In diffusion along the Σ7 (21-30)[0001] symmetric tilt grain boundary in hcp Ru by r2SCAN (remark: this method missed its lab check; may depend on the cell's width) → Em(In_Ru–V_Ru) along [4-510] 3.59 eV, activation energy for migration of the In interstitial or interstitialcy along [4-510] 4.10 eV